| Formula | Symmetry | System | Functional | Remark | Result |
|---|---|---|---|---|---|
| As5Te7I | Cm | electrons | r²SCAN + SOC | The undoped crystal's own electrons and holes change the coefficient by 10 μV/K or more up to 10¹⁹ per cm³ at 600 K and up to 10²⁰ at 900 K, and the second set's often at heavier doping and lower temperature too. Those values hang on the gap, and on giving electrons and holes the same relaxation time. r2SCAN usually makes a gap too narrow. HSE06 gives these bands a gap of 0.57 eV | Seebeck coefficient S at T = 600 K and doping concentration 1e+18 cm⁻³ -258 μV K⁻¹; Seebeck coefficient S at T = 600 K and doping concentration 1e+19 cm⁻³ -331 μV K⁻¹; Seebeck coefficient S at T = 600 K and doping concentration 1e+20 cm⁻³ -174 μV K⁻¹; Seebeck coefficient S at T = 600 K and doping concentration 1e+21 cm⁻³ -57 μV K⁻¹ |
| La2O2(CO3) | Ama2 | negative charge carriers (e⁻) | HSE06 + SOC | - | Seebeck coefficient S at T = 600 K and doping concentration 1e+18 cm⁻³ -670 μV K⁻¹; Seebeck coefficient S at T = 600 K and doping concentration 1e+19 cm⁻³ -472 μV K⁻¹; Seebeck coefficient S at T = 600 K and doping concentration 1e+20 cm⁻³ -277 μV K⁻¹; Seebeck coefficient S at T = 600 K and doping concentration 1e+21 cm⁻³ -101 μV K⁻¹ |
| BiInO3 | R3c | negative charge carriers (e⁻) | HSE06 + SOC | - | Seebeck coefficient S at T = 600 K and doping concentration 1e+18 cm⁻³ -717 μV K⁻¹; Seebeck coefficient S at T = 600 K and doping concentration 1e+19 cm⁻³ -519 μV K⁻¹; Seebeck coefficient S at T = 600 K and doping concentration 1e+20 cm⁻³ -322 μV K⁻¹; Seebeck coefficient S at T = 600 K and doping concentration 1e+21 cm⁻³ -139 μV K⁻¹ |
| NaBaPdH3 | P63/mmc | holes | HSE06 + SOC | - | Seebeck coefficient S at T = 600 K and doping concentration 1e+18 cm⁻³ 648 μV K⁻¹; Seebeck coefficient S at T = 600 K and doping concentration 1e+19 cm⁻³ 450 μV K⁻¹; Seebeck coefficient S at T = 600 K and doping concentration 1e+20 cm⁻³ 255 μV K⁻¹; Seebeck coefficient S at T = 600 K and doping concentration 1e+21 cm⁻³ 88 μV K⁻¹ |
| TlBF4 | Pnma | holes | HSE06 + SOC | The holes are so heavy that they may hop rather than move in bands, which the calculation assumes | Seebeck coefficient S at T = 600 K and doping concentration 1e+18 cm⁻³ 841 μV K⁻¹; Seebeck coefficient S at T = 600 K and doping concentration 1e+19 cm⁻³ 643 μV K⁻¹; Seebeck coefficient S at T = 600 K and doping concentration 1e+20 cm⁻³ 445 μV K⁻¹; Seebeck coefficient S at T = 600 K and doping concentration 1e+21 cm⁻³ 252 μV K⁻¹ |
| MgZnO2 | P3m1 | negative charge carriers (e⁻) | HSE06 + SOC | - | Seebeck coefficient S at T = 600 K and doping concentration 1e+18 cm⁻³ -432 μV K⁻¹; Seebeck coefficient S at T = 600 K and doping concentration 1e+19 cm⁻³ -239 μV K⁻¹; Seebeck coefficient S at T = 600 K and doping concentration 1e+20 cm⁻³ -85 μV K⁻¹ |
| Sb2AsS2 | C2/m | negative charge carriers (e⁻) | HSE06 + SOC | - | Seebeck coefficient S at T = 600 K and doping concentration 1e+18 cm⁻³ -482 μV K⁻¹; Seebeck coefficient S at T = 600 K and doping concentration 1e+19 cm⁻³ -293 μV K⁻¹; Seebeck coefficient S at T = 600 K and doping concentration 1e+20 cm⁻³ -132 μV K⁻¹; Seebeck coefficient S at T = 600 K and doping concentration 1e+21 cm⁻³ -71 μV K⁻¹ |
| BaSrGeO4 | P212121 | negative charge carriers (e⁻) | r²SCAN + SOC | - | Seebeck coefficient S at T = 600 K and doping concentration 1e+18 cm⁻³ -469 μV K⁻¹; Seebeck coefficient S at T = 600 K and doping concentration 1e+19 cm⁻³ -275 μV K⁻¹; Seebeck coefficient S at T = 600 K and doping concentration 1e+20 cm⁻³ -108 μV K⁻¹ |
| BaCu2SnSe4 | Ama2 | negative charge carriers (e⁻) | r²SCAN + SOC | The undoped crystal's own electrons and holes change the coefficient by 10 μV/K or more up to 10¹⁸ per cm³ at 900 K, and the second set's often at heavier doping and lower temperature too. Those values hang on the gap, and on giving electrons and holes the same relaxation time. r2SCAN usually makes a gap too narrow. HSE06 gives these bands a gap of 1.50 eV | Seebeck coefficient S at T = 600 K and doping concentration 1e+18 cm⁻³ -458 μV K⁻¹; Seebeck coefficient S at T = 600 K and doping concentration 1e+19 cm⁻³ -278 μV K⁻¹; Seebeck coefficient S at T = 600 K and doping concentration 1e+20 cm⁻³ -161 μV K⁻¹; Seebeck coefficient S at T = 600 K and doping concentration 1e+21 cm⁻³ -51 μV K⁻¹ |
| Ba(ClO4)2 | Fddd | negative charge carriers (e⁻) | r²SCAN + SOC | - | Seebeck coefficient S at T = 600 K and doping concentration 1e+18 cm⁻³ -639 μV K⁻¹; Seebeck coefficient S at T = 600 K and doping concentration 1e+19 cm⁻³ -443 μV K⁻¹; Seebeck coefficient S at T = 600 K and doping concentration 1e+20 cm⁻³ -270 μV K⁻¹; Seebeck coefficient S at T = 600 K and doping concentration 1e+21 cm⁻³ -153 μV K⁻¹ |
| Ag3Sc3ZrS8 | R-3m | holes | r²SCAN + SOC | - | Seebeck coefficient S at T = 600 K and doping concentration 1e+18 cm⁻³ 711 μV K⁻¹; Seebeck coefficient S at T = 600 K and doping concentration 1e+19 cm⁻³ 513 μV K⁻¹; Seebeck coefficient S at T = 600 K and doping concentration 1e+20 cm⁻³ 314 μV K⁻¹; Seebeck coefficient S at T = 600 K and doping concentration 1e+21 cm⁻³ 122 μV K⁻¹ |
| Ba2YInO5 | Cmc21 | holes in the valence band | HSE06 + SOC | The holes are so heavy that they may hop rather than move in bands, which the calculation assumes | Seebeck coefficient S at T = 600 K and doping concentration 1e+18 cm⁻³ 816 μV K⁻¹; Seebeck coefficient S at T = 600 K and doping concentration 1e+19 cm⁻³ 618 μV K⁻¹; Seebeck coefficient S at T = 600 K and doping concentration 1e+20 cm⁻³ 421 μV K⁻¹; Seebeck coefficient S at T = 600 K and doping concentration 1e+21 cm⁻³ 233 μV K⁻¹ |
| C10H8AgClN2 | C2/c | holes in the valence band | r²SCAN + SOC | - | Seebeck coefficient S at T = 600 K and doping concentration 1e+18 cm⁻³ 748 μV K⁻¹; Seebeck coefficient S at T = 600 K and doping concentration 1e+19 cm⁻³ 549 μV K⁻¹; Seebeck coefficient S at T = 600 K and doping concentration 1e+20 cm⁻³ 350 μV K⁻¹; Seebeck coefficient S at T = 600 K and doping concentration 1e+21 cm⁻³ 145 μV K⁻¹ |
| KSbO2 | C2/c | negative charge carriers (e⁻) | HSE06 + SOC | - | Seebeck coefficient S at T = 600 K and doping concentration 1e+18 cm⁻³ -526 μV K⁻¹; Seebeck coefficient S at T = 600 K and doping concentration 1e+19 cm⁻³ -329 μV K⁻¹; Seebeck coefficient S at T = 600 K and doping concentration 1e+20 cm⁻³ -148 μV K⁻¹ |
| Zr3Ni3Sb4 | I-43d | negative charge carriers (e⁻) | r²SCAN + SOC | The undoped crystal's own electrons and holes change the coefficient by 10 μV/K or more up to 10¹⁹ per cm³ at 600 K and up to 10¹⁹ at 900 K, and the second set's often at heavier doping and lower temperature too. Those values hang on the gap, and on giving electrons and holes the same relaxation time. HSE06 gives these bands a gap of 0.55 eV | Seebeck coefficient S at T = 600 K and doping concentration 1e+18 cm⁻³ -304 μV K⁻¹; Seebeck coefficient S at T = 600 K and doping concentration 1e+19 cm⁻³ -342 μV K⁻¹; Seebeck coefficient S at T = 600 K and doping concentration 1e+20 cm⁻³ -170 μV K⁻¹; Seebeck coefficient S at T = 600 K and doping concentration 1e+21 cm⁻³ -63 μV K⁻¹ |
| wolframite InTaO4 | P2/c | negative charge carriers (e⁻) | r²SCAN + SOC | - | Seebeck coefficient S at T = 600 K and doping concentration 1e+18 cm⁻³ -689 μV K⁻¹; Seebeck coefficient S at T = 600 K and doping concentration 1e+19 cm⁻³ -491 μV K⁻¹; Seebeck coefficient S at T = 600 K and doping concentration 1e+20 cm⁻³ -297 μV K⁻¹; Seebeck coefficient S at T = 600 K and doping concentration 1e+21 cm⁻³ -141 μV K⁻¹ |